Calculated properties

Al3InO6 [No. 146] by MACE-MPA-0+D3(BJ) (machine-learned potential) -> shear modulus (Hill average) 114.8 GPa, Young's modulus (Hill average) 291.8 GPa, elastic constant C11 401.4 GPa, elastic constant C12 160.9 GPa, elastic constant C13 113.1 GPa, elastic constant C33 344.7 GPa
NbZrSi2 [No. 6] by MACE-MPA-0 (machine-learned potential) -> shear modulus (Hill average) 97.77 GPa, Young's modulus (Hill average) 246.0 GPa, Poisson's ratio (Hill average) 0.258, longitudinal speed of sound in a polycrystal 7.035 km/s, transverse speed of sound in a polycrystal 4.017 km/s, elastic Debye temperature 522.4 K
HfV5CN5 [No. 156] by GFN1-xTB (tight binding) -> shear modulus (Hill average) 75.51 GPa, Young's modulus (Hill average) 199.2 GPa, elastic constant C11 323.5 GPa, elastic constant C12 192.8 GPa, elastic constant C13 92.41 GPa, elastic constant C33 278.2 GPa
Sn4Cu3Au [No. 10] by MACE-MPA-0 (machine-learned potential) -> shear modulus (Hill average) 21.75 GPa, Young's modulus (Hill average) 59.22 GPa, Poisson's ratio (Hill average) 0.361, longitudinal speed of sound in a polycrystal 3.390 km/s, transverse speed of sound in a polycrystal 1.580 km/s, elastic Debye temperature 193.4 K
HgAlW2O8 [C2/c] by PET-MAD-S 1.6 (machine-learned potential) -> shear modulus (Hill average) 51.77 GPa, Young's modulus (Hill average) 128.2 GPa, Poisson's ratio (Hill average) 0.238, longitudinal speed of sound in a polycrystal 4.177 km/s, transverse speed of sound in a polycrystal 2.450 km/s, elastic Debye temperature 357.2 K
Ni5IrFe2 [No. 139] by SevenNet-0 (machine-learned potential) -> shear modulus (Hill average) 50.20 GPa, Young's modulus (Hill average) 136.8 GPa, elastic constant C11 260.2 GPa, elastic constant C12 97.24 GPa, elastic constant C13 142.8 GPa, elastic constant C33 208.8 GPa
MgCoO2 [P3m1] by rigid-ion Morse (force field) (remark: not the ground state) -> shear modulus (Hill average) 31.42 GPa, Young's modulus (Hill average) 86.55 GPa, elastic constant C11 170.6 GPa, elastic constant C12 111.3 GPa, elastic constant C13 98.66 GPa, elastic constant C33 124.2 GPa
AlCuRh [No. 156] by MACE-MPA-0 (machine-learned potential) -> shear modulus (Hill average) 55.06 GPa, Young's modulus (Hill average) 145.7 GPa, elastic constant C11 208.4 GPa, elastic constant C12 90.06 GPa, elastic constant C13 94.77 GPa, elastic constant C33 265.5 GPa
GaAlPBi [Pmm2] by GGA-PBE -> shear modulus (Hill average) 29.33 GPa, Young's modulus (Hill average) 74.39 GPa, Poisson's ratio (Hill average) 0.268, longitudinal speed of sound in a polycrystal 4.195 km/s, transverse speed of sound in a polycrystal 2.361 km/s, elastic Debye temperature 262.1 K
NiFe3B2 [No. 63] by PET-OMat-S (machine-learned potential) -> shear modulus (Hill average) 119.4 GPa, Young's modulus (Hill average) 305.6 GPa, Poisson's ratio (Hill average) 0.279, longitudinal speed of sound in a polycrystal 7.137 km/s, transverse speed of sound in a polycrystal 3.950 km/s, elastic Debye temperature 630.8 K
tetragonal TlSe [No. 140] by GGA-PBE -> shear modulus (Hill average) 9.00 GPa, Young's modulus (Hill average) 23.64 GPa, elastic constant C11 31.55 GPa, elastic constant C12 14.65 GPa, elastic constant C13 11.18 GPa
MoHfTi2C4 [No. 10] by PET-OMat-S (machine-learned potential) -> shear modulus (Hill average) 183.7 GPa, Young's modulus (Hill average) 447.6 GPa, Poisson's ratio (Hill average) 0.218, longitudinal speed of sound in a polycrystal 7.943 km/s, transverse speed of sound in a polycrystal 4.769 km/s, elastic Debye temperature 711.7 K
In2Ga2PSb3 [No. 160] by MACE-MPA-0 (machine-learned potential) -> shear modulus (Hill average) 20.97 GPa, Young's modulus (Hill average) 54.63 GPa, elastic constant C11 80.26 GPa, elastic constant C12 34.03 GPa, elastic constant C13 25.05 GPa, elastic constant C33 86.59 GPa
ZrGeO4 [No. 113] by rigid-ion Morse (force field) -> shear modulus (Hill average) 140.2 GPa, Young's modulus (Hill average) 357.8 GPa, elastic constant C11 382.0 GPa, elastic constant C12 224.2 GPa, elastic constant C13 158.3 GPa, elastic constant C33 558.2 GPa
Hg2Cd2S3Se [P3m1] by DFT-LDA -> shear modulus (Hill average) 16.35 GPa, Young's modulus (Hill average) 45.10 GPa, elastic constant C11 84.90 GPa, elastic constant C12 53.93 GPa, elastic constant C13 46.16 GPa, elastic constant C33 97.16 GPa
Li2MgP [No. 62] by MACE-MPA-0 (machine-learned potential) -> shear modulus (Hill average) 25.41 GPa, Young's modulus (Hill average) 62.82 GPa, highest zone-centre vibration of the computed cell 425.1 cm⁻¹, Poisson's ratio (Hill average) 0.236, longitudinal speed of sound in a polycrystal 6.504 km/s, transverse speed of sound in a polycrystal 3.822 km/s
YN [No. 194], starting prototype: NiAs by PET-MAD-S 1.6 (machine-learned potential) -> shear modulus (Hill average) 89.21 GPa, Young's modulus (Hill average) 222.7 GPa, energy relative to the rocksalt structure 367.9 meV/atom, Poisson's ratio (Hill average) 0.248, longitudinal speed of sound in a polycrystal 6.838 km/s, transverse speed of sound in a polycrystal 3.957 km/s
VTiSi4 [No. 22] by PET-MAD-S 1.6 (machine-learned potential) -> shear modulus (Hill average) 130.8 GPa, Young's modulus (Hill average) 305.2 GPa
Pd4SiGe3 [No. 6] by SevenNet-l3i5 (machine-learned potential) -> shear modulus (Hill average) 26.22 GPa, Young's modulus (Hill average) 73.40 GPa
Zr3GeO8 [No. 65] by MACE-MPA-0 (machine-learned potential) -> shear modulus (Hill average) 83.97 GPa, Young's modulus (Hill average) 218.2 GPa, Poisson's ratio (Hill average) 0.299, longitudinal speed of sound in a polycrystal 7.443 km/s, transverse speed of sound in a polycrystal 3.984 km/s, elastic Debye temperature 572.3 K
Al4CoCd [No. 51] by MACE-MPA-0 (machine-learned potential) -> shear modulus (Hill average) 31.77 GPa, Young's modulus (Hill average) 84.37 GPa, Poisson's ratio (Hill average) 0.328, longitudinal speed of sound in a polycrystal 5.143 km/s, transverse speed of sound in a polycrystal 2.603 km/s, elastic Debye temperature 341.3 K
Pt4GeSi [No. 26] by SevenNet-l3i5 (machine-learned potential) -> shear modulus (Hill average) 15.72 GPa, Young's modulus (Hill average) 45.70 GPa, Poisson's ratio (Hill average) 0.454, longitudinal speed of sound in a polycrystal 3.440 km/s, transverse speed of sound in a polycrystal 1.000 km/s, elastic Debye temperature 136.1 K
SnCr2BaO6 [No. 123] by PET-OMat-S (machine-learned potential) -> shear modulus (Hill average) 72.54 GPa, Young's modulus (Hill average) 187.4 GPa, elastic constant C11 219.4 GPa, elastic constant C12 114.4 GPa, elastic constant C13 99.22 GPa, elastic constant C33 289.0 GPa
Ti2HfN3 [No. 164] by MACE-MPA-0 (machine-learned potential) -> shear modulus (Hill average) 150.0 GPa, Young's modulus (Hill average) 376.1 GPa, elastic constant C11 454.3 GPa, elastic constant C12 150.0 GPa, elastic constant C13 165.8 GPa, elastic constant C33 422.1 GPa